First-principles data

PET-OMAD-S (machine-learned potential) run on InGa3Al2N6 (space group C222, no. 21) (remark: without LO-TO splitting) finished: highest-frequency Γ mode without LO–TO splitting = 702 cm⁻¹
mTASK run on HfS5 (space group Cmcm, no. 63) (remark: doubtful) finished: optical reflectivity at a wavelength of 589 nm = 32.24 %, k at 589 nm = 1.440
PET-OMat-S (machine-learned potential) run on TaNbPd (space group P4/nmm, no. 129) finished: elastic stiffness coefficient c44 = 49.95 GPa, Hill-averaged Poisson ratio = 0.369, polycrystalline longitudinal sound velocity = 4.511 km/s, v_t (polycrystal) = 2.053 km/s, θ_D^el = 266.7 K
MACE-MPA-0 (machine-learned potential) run on TiNi2Si6 (space group Immm, no. 71), (010) in-plane biaxial strain of -1% finished: average volume per atom = 14 A^3/atom
hybrid DFT (HSE06) run on YGeTaO6 (space group P312, no. 149) finished: m_e* = 0.65 m_0
hybrid DFT (HSE06) run on ZnRhSi2 (space group P4/nmm, no. 129) finished: average volume per atom = 14 A^3/atom
LAK run on Ag3In2 (space group P-3m1, no. 164) finished: calculated energy band gap = 0.0 eV
SevenNet-0 (machine-learned potential) run on Ag8Sn3 (space group C2/m, no. 12) finished: lowest optical-branch frequency at the BZ center (negative for an imaginary mode) = 29.20 cm⁻¹
DFT-LDA run on C10H8Br2F2Sb2Ni (space group P-1, no. 2) finished: net magnetization = 0.0 μ_B/atom
GFN1-xTB (tight binding) run on AlB3P4 (space group R3m, no. 160) finished: average volume per atom = 14 A^3/atom
DFT (PBEsol) run on Hg3Ag (space group Pmm2, no. 25) finished: average volume per atom = 21 A^3/atom
optB88-vdW run on TaSe2 (space group R-3m), +0.8% biaxial strain in the (0001) plane finished: DOS within ~0.2 eV of E_F = 0.593 states/eV per atom, Fermi velocity averaged over the Fermi surface = 4.545 10⁵ m/s
EAM (force field) run on Co4PtNi4 (space group I4/mmm, no. 139) finished: average volume per atom = 11 A^3/atom
hybrid DFT (HSE06) run on YbBiO4 (space group I41/amd, no. 141) (remark: 4f levels left out) finished: calculated E_g^dir = 2.517 eV
G0W0+BSE run on Li2HfF6 (space group P-31m), at 3 GPa finished: binding energy E_b of the lowest-energy direct exciton = 3.187 eV, photon energy of the first optically allowed exciton resonance = 10.02 eV, refractive index at λ = 589 nm from the Bethe–Salpeter equation = 1.493
DFT (PBEsol) run on Nb3Co4Ge2Si2 (space group Immm, no. 71) finished: DOS within ~0.4 eV of E_F = 0.630 states/eV per atom, polycrystalline shear modulus in the Voigt-Reuss-Hill approximation = 115.2 GPa, VRH Young's modulus = 294.4 GPa, Hill-averaged Poisson ratio = 0.278, polycrystalline longitudinal sound velocity = 6.747 km/s, v_t (polycrystal) = 3.742 km/s
SevenNet-l3i5+D3(BJ) (machine-learned potential) run on SnS2O6 (space group P-3m1, no. 164) finished: E_form = -1.2 eV per atom
DFT (PBEsol) run on Cd3Zn4Te7 (space group Cm, no. 8) finished: average volume per atom = 30 A^3/atom
CHGNet 0.3.0 (machine-learned potential) run on IrRuZnGa (space group F-43m, no. 216), (110) in-plane biaxial strain of +1% finished: strain energy = 1.432 meV atom⁻¹, mean biaxial stress (tension positive) = 1.572 GPa
DFT (r2SCAN) run on SnGe3S4 (space group Pmmm), at 1.5 GPa finished: average volume per atom = 20 A^3/atom
rVV10 run on Ba3BiAs4 (space group Immm, no. 71), +2.25% axial strain along [001] at fixed cross-section finished: calculated energy band gap = 0.0 eV
rVV10 run on Ge2Sn3ZnO6 (space group P4mm) finished: average volume per atom = 17 A^3/atom
SevenNet-0 (machine-learned potential) run on MgGeIn2Sb2O8 (space group Cm, no. 8) (remark: doubtful: it relaxed to a cell whose proportions differ from the given one's by over 8%) finished: polycrystalline shear modulus in the Voigt-Reuss-Hill approximation = 16.42 GPa, VRH Young's modulus = 43.21 GPa, Hill-averaged Poisson ratio = 0.316, polycrystalline longitudinal sound velocity = 3.478 km/s, v_t (polycrystal) = 1.803 km/s, θ_D^el = 236.5 K
DFT (r2SCAN) run on Mo8Cr (space group I4/mmm, no. 139), (001) in-plane biaxial strain of -1% finished: DOS within ~0.2 eV of E_F = 0.568 states/eV per atom, strain energy = 5.517 meV atom⁻¹, mean biaxial stress (tension positive) = -5.950 GPa
DFT (r2SCAN) run on B2 InLa finished: DOS within ~0.2 eV of E_F = 0.456 states/eV per atom, Fermi velocity averaged over the Fermi surface = 4.149 10⁵ m/s, polycrystalline shear modulus in the Voigt-Reuss-Hill approximation = 22.25 GPa, VRH Young's modulus = 58.37 GPa, elastic stiffness coefficient c11 = 63.61 GPa, elastic stiffness coefficient c12 = 45.68 GPa
rVV10 run on C14H12N2Se4 (space group P-1, no. 2), at 2 GPa (remark: doubtful: the gap is so narrow that the bands may be inverted) finished: hole eff. mass (directional harmonic avg.) = 2.055 m_0
rev-vdW-DF2 run on HfZr2VSe8 (space group P2/m, no. 10) finished: calculated energy band gap = 0.0 eV
revTPSS run on Cs3WO8 (space group I-42m) finished: E_form = -1.1 eV per atom
DFT (PBEsol) run on Pd3In (space group Pm-3m, no. 221), +1.6% [111] uniaxial strain finished: DOS within ~0.2 eV of E_F = 0.827 states/eV per atom, Fermi velocity averaged over the Fermi surface = 3.516 10⁵ m/s, strain energy = 2.249 meV atom⁻¹, uniaxial stress σ (positive in tension) = 3.045 GPa
hybrid DFT (HSE06) run on Ca3CrO6 (space group R3, no. 146) finished: calculated energy band gap = 2.2 eV
DFT (PBEsol) run on CsGeBiI6 (space group P312, no. 149) finished: average volume per atom = 49 A^3/atom
PET-OMAD-S (machine-learned potential) run on Ni3In2Te2 (space group C2/m, no. 12), (100) in-plane biaxial strain of +1.5% finished: average volume per atom = 19 A^3/atom